Calculated properties

Formula, Symmetry, Case, Method, Result
MgHf3N4, "Pm-3m, #221", temperature: 300, "PET-MAD, anharmonic (SCPH), on a structure that the potential relaxed and DFT didn't", "static frequency of the softest supercell mode at 300 K from SCPH with an MLIP 87 cm^-1; static frequency of the softest cell-doubling mode at 300 K (SCPH, machine-learned potential) 101 cm^-1; anharmonicity measure σ including zero-point motion at 300 K from SCPH with a machine-learned potential 0.16; vibrational free energy at 300 K from SCPH with a machine-learned potential 36.5 meV per atom; temperature above which the structure is dynamically stable by SCPH with a machine-learning interatomic potential 0.0 K; anharmonicity measure σ^A at 300 K without zero-point motion (SCPH, machine-learned potential) 0.15"
BaPb6Sn2, P4/mmm, temperature: 300, "PET-OMAD, anharmonic (SCPH), on a structure that the potential relaxed and DFT didn't", "static frequency of the softest supercell mode at 300 K from SCPH with an MLIP 11 cm^-1; static frequency of the softest cell-doubling mode at 300 K (SCPH, machine-learned potential) 11 cm^-1; anharmonicity measure σ including zero-point motion at 300 K from SCPH with a machine-learned potential 0.39; vibrational free energy at 300 K from SCPH with a machine-learned potential -108.4 meV per atom; temperature above which the structure is dynamically stable by SCPH with a machine-learning interatomic potential 0.0 K; anharmonicity measure σ^A at 300 K without zero-point motion (SCPH, machine-learned potential) 0.39"
CuAu2AsO4, "P1, #1", temperature: 300, "PET-OMAD, anharmonic (SCPH), on a structure that the potential relaxed and DFT didn't", "static frequency of the softest supercell mode at 300 K from SCPH with an MLIP 10 cm^-1; static frequency of the softest cell-doubling mode at 300 K (SCPH, machine-learned potential) 10 cm^-1; lowest static optical phonon frequency at Γ, if that mode is polar (SCPH, ML potential, 300 K) 46 cm^-1; anharmonicity measure σ including zero-point motion at 300 K from SCPH with a machine-learned potential 0.287; vibrational free energy at 300 K from SCPH with a machine-learned potential 1.2 meV per atom; temperature above which the structure is dynamically stable by SCPH with a machine-learning interatomic potential 0.0 K"
Zr5Al2C3, R-3m, temperature: 300, "PET-OMAD, anharmonic (SCPH), on a structure that the potential relaxed and DFT didn't", "static frequency of the softest supercell mode at 300 K from SCPH with an MLIP 34 cm^-1; static frequency of the softest cell-doubling mode at 300 K (SCPH, machine-learned potential) 34 cm^-1; anharmonicity measure σ including zero-point motion at 300 K from SCPH with a machine-learned potential 0.17; vibrational free energy at 300 K from SCPH with a machine-learned potential 23.0 meV per atom; temperature above which the structure is dynamically stable by SCPH with a machine-learning interatomic potential 0.0 K; anharmonicity measure σ^A at 300 K without zero-point motion (SCPH, machine-learned potential) 0.16"
YAl3B4O12, "R32, #155", temperature: 300, "PET-MAD, anharmonic (SCPH), on a structure that the potential relaxed and DFT didn't", "static frequency of the softest supercell mode at 300 K from SCPH with an MLIP 78 cm^-1; static frequency of the softest cell-doubling mode at 300 K (SCPH, machine-learned potential) 78 cm^-1; lowest static optical phonon frequency at Γ, if that mode is polar (SCPH, ML potential, 300 K) 81 cm^-1; anharmonicity measure σ including zero-point motion at 300 K from SCPH with a machine-learned potential 0.21; vibrational free energy at 300 K from SCPH with a machine-learned potential 93.3 meV per atom; temperature above which the structure is dynamically stable by SCPH with a machine-learning interatomic potential 0.0 K"
RbPt4Sn12, "Im-3, #204", temperature: 300, "PET-MAD, anharmonic (SCPH), on a structure that the potential relaxed and DFT didn't", "static frequency of the softest supercell mode at 300 K from SCPH with an MLIP 23 cm^-1; static frequency of the softest cell-doubling mode at 300 K (SCPH, machine-learned potential) 32 cm^-1; anharmonicity measure σ including zero-point motion at 300 K from SCPH with a machine-learned potential 0.25; vibrational free energy at 300 K from SCPH with a machine-learned potential -56.9 meV per atom; temperature above which the structure is dynamically stable by SCPH with a machine-learning interatomic potential 0.0 K; anharmonicity measure σ^A at 300 K without zero-point motion (SCPH, machine-learned potential) 0.25"
Ba2TiSi2O8, P4bm, temperature: 300, "PET-OMAD, anharmonic (SCPH), on a structure that the potential relaxed and DFT didn't", "static frequency of the softest supercell mode at 300 K from SCPH with an MLIP 25 cm^-1; static frequency of the softest cell-doubling mode at 300 K (SCPH, machine-learned potential) 25 cm^-1; anharmonicity measure σ including zero-point motion at 300 K from SCPH with a machine-learned potential 0.22; vibrational free energy at 300 K from SCPH with a machine-learned potential 41.3 meV per atom; temperature above which the structure is dynamically stable by SCPH with a machine-learning interatomic potential 0.0 K; anharmonicity measure σ^A at 300 K without zero-point motion (SCPH, machine-learned potential) 0.21"